At the optB88-vdW//rev-vdW-DF2 level, the reaction Ni(iPr-dad)2(g) + 6 SiH2Cl2(g) → NiSi2(s) + iPr-dad(g) + 4 SiHCl3(g) + CH3CHCH2(g) + CH2CCH2(g) + 2 HCN(g) + 6 H2(g) (iPr-dad: 1,4-diisopropyl-1,4-diazabutadiene) (remark: this method missed its lab check, putting depositions too far uphill) shows a ΔE_elec of reaction of 5.19 eV, a thermodynamic driving force as ΔG of reaction at 200 °C, each gas at 1 bar of -1.19 eV, a thermodynamic driving force as ΔG of reaction at 300 °C, each gas at 1 bar of -2.32 eV and a thermodynamic driving force as ΔG of reaction at 400 °C, each gas at 1 bar of -3.45 eV. According to r2SCAN+rVV10//rev-vdW-DF2, the reaction Ru(acac)2(CO)2(g) + 2 SiH4(g) → Ru(s) + 2 SiH3OC(CH3)(CHC(CH3)(O))(g) + 1/2 C2H4(g) + CO2(g) (acac: acetylacetonate) (remark: this method missed its lab check, putting depositions too far uphill) has a ΔE_elec of reaction of -0.90 eV, a thermodynamic driving force as ΔG of reaction at 200 °C, each gas at 1 bar of -1.21 eV, a thermodynamic driving force as ΔG of reaction at 300 °C, each gas at 1 bar of -1.31 eV and a thermodynamic driving force as ΔG of reaction at 400 °C, each gas at 1 bar of -1.41 eV. At the optB88-vdW//rev-vdW-DF2 level, the reaction 2 MoOF4(g) + 3/2 SiH4(g) → Mo(s) + MoO2F2(g) + 3/2 SiF4(g) + 3 H2(g) (remark: this method missed its lab check, putting depositions too far uphill) shows a ΔE_elec of reaction of -5.52 eV, a thermodynamic driving force as ΔG of reaction at 200 °C, each gas at 1 bar of -6.55 eV, a thermodynamic driving force as ΔG of reaction at 300 °C, each gas at 1 bar of -6.75 eV and a thermodynamic driving force as ΔG of reaction at 400 °C, each gas at 1 bar of -6.96 eV. At the optB88-vdW//rev-vdW-DF2 level, the reaction Al(CH3CH(CH2)CH3)3(g) → 1/4 Al4C3(s) + 9/2 C(s) + 27/4 CH4(g) (remark: this method missed its lab check, putting depositions too far uphill) shows a ΔE_elec of reaction of -2.96 eV, a thermodynamic driving force as ΔG of reaction at 200 °C, each gas at 1 bar of -6.83 eV, a thermodynamic driving force as ΔG of reaction at 300 °C, each gas at 1 bar of -7.54 eV and a thermodynamic driving force as ΔG of reaction at 400 °C, each gas at 1 bar of -8.23 eV. According to rev-vdW-DF2, the reaction 12 Al3Ti(s) + Al(CH3CH(CH2)CH3)3(g) → 12 TiC(s) + 37 Al(s) + 27/2 H2(g) (remark: this method missed its lab check, putting depositions too far uphill) has a ΔE_elec of reaction of 0.99 eV, a thermodynamic driving force as ΔG of reaction at 200 °C, each gas at 1 bar of -9.72 eV, a thermodynamic driving force as ΔG of reaction at 300 °C, each gas at 1 bar of -11.30 eV and a thermodynamic driving force as ΔG of reaction at 400 °C, each gas at 1 bar of -12.90 eV. At the optB88-vdW//rev-vdW-DF2 level, the reaction 4 IrAl(s) + Ir(acac)3(g) → 2 Al2O3(s) + 5 Ir(s) + 39/4 C(s) + 21/4 CH4(g) (acac: acetylacetonate) (remark: this method missed its lab check, putting depositions too far uphill) shows a ΔE_elec of reaction of -18.72 eV, a thermodynamic driving force as ΔG of reaction at 200 °C, each gas at 1 bar of -20.86 eV, a thermodynamic driving force as ΔG of reaction at 300 °C, each gas at 1 bar of -21.21 eV and a thermodynamic driving force as ΔG of reaction at 400 °C, each gas at 1 bar of -21.55 eV. According to rev-vdW-DF2, the reaction 2 Ni(CH2CHCH2)Cp(g) + SiHCl3(g) + 3/5 H2(g) → Ni2Si(s) + 16/5 CpH(g) + 3 HCl(g) (remark: this method missed its lab check, putting depositions too far uphill) has a ΔE_elec of reaction of 0.18 eV, a thermodynamic driving force as ΔG of reaction at 200 °C, each gas at 1 bar of -1.67 eV, a thermodynamic driving force as ΔG of reaction at 300 °C, each gas at 1 bar of -2.02 eV and a thermodynamic driving force as ΔG of reaction at 400 °C, each gas at 1 bar of -2.37 eV. According to RPBE//rev-vdW-DF2, the reaction Ti(CH3CH(CH3)O)4(g) + 2 SiCl4(g) + 2 H2(g) → TiSi2(s) + 4 CH3C(CH3)O(g) + 8 HCl(g) (remark: this method missed its lab check, putting depositions too far uphill) has a ΔE_elec of reaction of 9.89 eV, a thermodynamic driving force as ΔG of reaction at 200 °C, each gas at 1 bar of 3.85 eV, a thermodynamic driving force as ΔG of reaction at 300 °C, each gas at 1 bar of 2.74 eV and a thermodynamic driving force as ΔG of reaction at 400 °C, each gas at 1 bar of 1.63 eV. According to rev-vdW-DF2, the reaction IrF6(g) + 3 H2O(g) → Ir(s) + 3/2 O2(g) + 6 HF(g) (remark: this method missed its lab check, putting depositions too far uphill) has a ΔE_elec of reaction of 1.29 eV, a thermodynamic driving force as ΔG of reaction at 200 °C, each gas at 1 bar of -1.23 eV, a thermodynamic driving force as ΔG of reaction at 300 °C, each gas at 1 bar of -1.71 eV and a thermodynamic driving force as ΔG of reaction at 400 °C, each gas at 1 bar of -2.20 eV. At the optB88-vdW//rev-vdW-DF2 level, the reaction Ni(iPr-dad)2(g) + Al(C2H5)3(g) → NiAl(s) + 4 CH3CCH(g) + 3 C2H4(g) + 4 HCN(g) + 15/2 H2(g) (iPr-dad: 1,4-diisopropyl-1,4-diazabutadiene) (remark: this method missed its lab check, putting depositions too far uphill) shows a ΔE_elec of reaction of 17.49 eV, a thermodynamic driving force as ΔG of reaction at 200 °C, each gas at 1 bar of 3.30 eV, a thermodynamic driving force as ΔG of reaction at 300 °C, each gas at 1 bar of 0.84 eV and a thermodynamic driving force as ΔG of reaction at 400 °C, each gas at 1 bar of -1.62 eV. At the RPBE//rev-vdW-DF2 level, the reaction 1/2 [RhCl(PF3)2]2(g) + 2 AlI3(g) → RhAl(s) + AlClI2(g) + 2 PF3(g) + 2 I2(g) (remark: this method missed its lab check, putting depositions too far uphill) shows a ΔE_elec of reaction of 1.54 eV, a thermodynamic driving force as ΔG of reaction at 200 °C, each gas at 1 bar of -0.33 eV, a thermodynamic driving force as ΔG of reaction at 300 °C, each gas at 1 bar of -0.68 eV and a thermodynamic driving force as ΔG of reaction at 400 °C, each gas at 1 bar of -1.03 eV. At the r2SCAN+rVV10//rev-vdW-DF2 level, the reaction Rh(hfac)(CO)2(g) + 4 O3(g) + 1/2 H2(g) → Rh(s) + CF3CHO(g) + CF2O(g) + 2 CO2(g) + 2 CO(g) + 4 O2(g) + HF(g) (hfac: hexafluoroacetylacetonate) (remark: this method missed its lab check, putting depositions too far uphill) shows a ΔE_elec of reaction of -13.61 eV, a thermodynamic driving force as ΔG of reaction at 200 °C, each gas at 1 bar of -17.78 eV, a thermodynamic driving force as ΔG of reaction at 300 °C, each gas at 1 bar of -18.63 eV and a thermodynamic driving force as ΔG of reaction at 400 °C, each gas at 1 bar of -19.46 eV. At the RPBE//rev-vdW-DF2 level, the reaction Ni(iPr-dad)2(g) + SiH4(g) → NiSi(s) + 10/3 CH3CHCH2(g) + 2 CH3CN(g) + 2 HCN(g) + 4 H2(g) (iPr-dad: 1,4-diisopropyl-1,4-diazabutadiene) (remark: this method missed its lab check, putting depositions too far uphill) shows a ΔE_elec of reaction of 3.07 eV, a thermodynamic driving force as ΔG of reaction at 200 °C, each gas at 1 bar of -5.16 eV, a thermodynamic driving force as ΔG of reaction at 300 °C, each gas at 1 bar of -6.65 eV and a thermodynamic driving force as ΔG of reaction at 400 °C, each gas at 1 bar of -8.14 eV. At the RPBE//rev-vdW-DF2 level, the reaction RhF6(g) + 5/2 SiH2Cl2(g) → RhSi(s) + 3/2 SiF4(g) + 5 HCl(g) (remark: this method missed its lab check, putting depositions too far uphill) shows a ΔE_elec of reaction of -12.33 eV, a thermodynamic driving force as ΔG of reaction at 200 °C, each gas at 1 bar of -14.06 eV, a thermodynamic driving force as ΔG of reaction at 300 °C, each gas at 1 bar of -14.40 eV and a thermodynamic driving force as ΔG of reaction at 400 °C, each gas at 1 bar of -14.75 eV. At the optB88-vdW//rev-vdW-DF2 level, the reaction MoBr4(g) + 4 SiH3N(CH3)2(g) → MoSi2(s) + 4 CH3NCH2(g) + 2 SiBr2(g) + 8 H2(g) (remark: this method missed its lab check, putting depositions too far uphill) shows a ΔE_elec of reaction of 5.14 eV, a thermodynamic driving force as ΔG of reaction at 200 °C, each gas at 1 bar of -1.19 eV, a thermodynamic driving force as ΔG of reaction at 300 °C, each gas at 1 bar of -2.30 eV and a thermodynamic driving force as ΔG of reaction at 400 °C, each gas at 1 bar of -3.41 eV. At the r2SCAN+rVV10//rev-vdW-DF2 level, the reaction 6 Al(N(CH3)2)3(g) + 1/2 [ScCl3]2(g) → Al3Sc(s) + 3 AlCl(g) + 18 CH3NCH2(g) + 9 H2(g) (remark: this method missed its lab check, putting depositions too far uphill) shows a ΔE_elec of reaction of 34.43 eV, a thermodynamic driving force as ΔG of reaction at 200 °C, each gas at 1 bar of 14.26 eV, a thermodynamic driving force as ΔG of reaction at 300 °C, each gas at 1 bar of 10.75 eV and a thermodynamic driving force as ΔG of reaction at 400 °C, each gas at 1 bar of 7.22 eV.